First-principles data

formula  system  theory  remark  result
zinc selenide  Cl atom occupying a Se lattice site complexed with H in an interstitial position (Cl_Se–H_i), charge 0, atom: Cl with 4 Zn at 2.37 to 2.94 Å, part of the defect  r2SCAN ΔSCF  such values missed their lab check, which had only other elements  Cl 2p XPS chemical shift vs. Cl on the Se site (q = +1) -0.97 eV; initial-state Cl 2p binding-energy shift with respect to the Cl_Se defect with charge +1 -1.12 eV; final-state contribution to the Cl 2p core-level shift relative to Cl on the Se site in charge state +1 0.15 eV
B-substituted ZnO (P63mc, Zn-site dopant fraction 1.39%, dopant density 5.9×10²⁰ cm⁻³)  periodically repeated neutral dopants, lattice constants fixed at the undoped r2SCAN values, no SOC  DFT-r2SCAN  the same calculation in HSE06 missed its lab check  calculated change in the gap between the host-like VBM and CBM on doping -0.017 eV
a Si dangling bond (backed by two O and one Si) with added S near the interface of SiO2 on Si(110)  1.4 Å into the amorphous SiO2 from interface 1  DFT-HSE06  one site in one model; the passivant also bonds to other atoms  net spin magnetic moment in charge state -1 0.00 μ_B; d(S–Si), shortest bond of the S atom, q = -1 2.071 angstrom; net atomic charge on the S atom from IAO population analysis, charge state -1 -0.49 e
the reaction AlF3* → AlF2* + F* on Al-terminated Al3Ta(110) precovered with 8.6 C per nm²  1.4 nm² cell  harmonic transition-state theory on optB88-vdW//rev-vdW-DF2  the same calculation in rev-vdW-DF2 missed its lab check on clean surfaces' barriers; the surface itself rearranges; the layer rearranges into a lower form than its reference; the layer has a lower arrangement that the search missed; counts from the reactant's rearranged layer; the top may be too high, as its layer is in a higher form than the reactant's; may include a further rebuilding of the surface  log10 of the forward rate constant in s⁻¹ at 200 °C 7.4; log10 of the forward rate constant in s⁻¹ at 300 °C 8.4; log10 of the forward rate constant in s⁻¹ at 400 °C 9.2
gallium arsenide  Ni atom occupying a Ga lattice site (NiGa), minimum-energy configuration at every charge state  DD-r2SCAN  -  isotropic elastic dipole in charge state 0 (positive for lattice expansion) -3.0 eV
reaction of Ta(NH2)3F2 with NH3 to form Ta(NH2)4F and HF in the gas phase  -  collision-limit rate theory on r2SCAN-D4//ωB97X-D3(BJ)  the same calculation in ωB97M-V missed its lab check on rates; no saddle was found, and the real rate may be far lower  upper limit to log₁₀ k at 100 °C (high-pressure limit, k in cm³ molecule⁻¹ s⁻¹) -25.1; upper limit to log₁₀ k at 200 °C (high-pressure limit, k in cm³ molecule⁻¹ s⁻¹) -21.8; upper limit to log₁₀ k at 300 °C (high-pressure limit, k in cm³ molecule⁻¹ s⁻¹) -19.6; upper limit to log₁₀ k at 400 °C (high-pressure limit, k in cm³ molecule⁻¹ s⁻¹) -18.0
amorphous In-Zn oxide (In:Zn = 1:1)  Zn atom (with a share of the trapped electrons; neighbours O at 1.87, 1.94 and 2.05 Å; nearest metal In at 2.71 Å; 2.23 Å from the defect) at an O vacancy (charge 0; the missing O was bonded to 1 In and 3 Zn; nearest metals In at 1.5 Å, Zn at 1.9 Å, Zn at 2.2 Å, Zn at 2.9 Å and Zn at 3.3 Å)  DFT-r2SCAN  such values missed their lab check; a learned potential made the glass  ⁶⁷Zn quadrupolar coupling constant C_Q -29.9 MHz; asymmetry parameter of the nuclear quadrupole interaction 0.57
otherwise H-covered GaN(0001)-(2×2) N-adatom surface  reaction OH* + H* → H2O(g) (recombinative desorption) at an adatom and the nearest rest atom (N-H and Ga-OH), lateral cell area of 1.05 nm²  ωB97M-V//r2SCAN+rVV10  r2SCAN+rVV10 missed its lab check on barriers; the saddle may be that of another motion  forward reaction barrier, E_a,fwd 2.72 eV
amorphous SiO_x (x = 1.75) in a supercell of composition Si40O70  reaction Si-O + H2 → Si-H + H-O of one molecule with one Si-O bond, lowest located in a site search for this bond type  r2SCAN+rVV10  barely checked against measurements; the glass is a bond-switching model; probably about 0.2 eV too low, to judge by coupled cluster on molecules  barrier height ΔE‡ relative to the infinitely separated molecule and glass 1.81 eV
Ge(110) covered by 1 ML H (one per top Ge atom)  etch step F(g) → F (on the site's own Ge), with the surface's Ge-Ge parted (the first reaction of F• near the Ge-Ge chain bond of (*Ge)(*GeH)GeF2; once the site has reacted with 1 HF), A = 1.36 nm² per surface cell  r2SCAN+rVV10  not checked against measurements  ΔE_rxn (separated reactants → product) -3.52 eV
post-reactive complex in the gas-phase reaction of Rh(NH2)2F4 with NH3 to give Rh(NH2)3F3 and HF  on the quartet potential energy surface  r2SCAN-D4//ωB97X-D3(BJ)  not checked against measurements  enthalpy relative to the separated reactants at 298 K -64.7 kJ mol⁻¹
gas-phase ion-pair formation e⁻ + Ti(NH2)3(NMe2) → Ti(NH2)3⁻ + NMe2⁺ (rearranged) + e⁻  -  B2GP-PLYP-D3(BJ)//ωB97X-D3(BJ)  not checked against measurements; a ground state's spin is unsure  thermochemical threshold at 0 K 9.34 eV
aluminum nitride  C atom occupying a N lattice site complexed with a Sc atom occupying an Al lattice site (CN–ScAl), defect charge 0, electron spin 1/2, point symmetry close to C_3v  PBEsol on HSE06 geometries  -  combined contribution of all aluminum atoms to the net spin magnetisation 0.05 electrons; combined contribution of all carbon atoms to the net spin magnetisation 0.62 electrons; combined contribution of all nitrogen atoms to the net spin magnetisation 0.20 electrons; combined contribution of all scandium atoms to the net spin magnetisation 0.13 electrons
atomic N on PF3-precovered Rh(111) (3.0 PF3/nm²)  lateral cell area: 1.01 nm²  RPBE//rev-vdW-DF2  the same calculation in rev-vdW-DF2 missed its lab check on clean surfaces  formation energy w.r.t. NH3(g) + H2(g) 0.85 eV; coverage-induced change in adsorption energy from the clean surface (positive if weaker) 0.08 eV
gas-phase Cp protonolysis CpRh(CH2=CHCH=CH2) + HBr → Rh(CH2CHCHCH2)Br + CpH  -  PW6B95-D3(BJ)//ωB97X-D3(BJ)  the same calculation in ωB97M-V missed its lab check on transition metals' reaction enthalpies  enthalpy change of the reaction at 298 K 76.8 kJ mol⁻¹
hydroxylated monoclinic HfO2(001), with 7.6 bridging OH per nm²  surface Hf atom (bonded to 6 O, and to O of the adsorbate; 1.1 Å below the adsorbate-free surface's top heavy atom) beside intact adsorbed acetic acid, coverage 0.95 per nm²  r2SCAN ΔSCF on r2SCAN+rVV10 geometries  its lab check passed, but had no case like this; its calibration, in a metal, may not carry over; at best metastable, as a reacted form is lower; less sure for a transition metal in a compound  E_B(Hf 4f7/2) (adsorbate-free surface E_vac = 0, calibrated to one experimental line) 21.46 eV